Simulation summary

- an O vacancy with 2 N in place of 2 O beside it near the interface of amorphous HfO2 on amorphous In2O3, 1.3 Å into the amorphous In2O3 from interface 1: HISS (remark: one site in one model; a metastable level in HSE06; the glass itself may hold the carrier; the same calculation in HSE06 missed its lab check) +1/0 CTL referenced to the VBM of amorphous In2O3 2.40 eV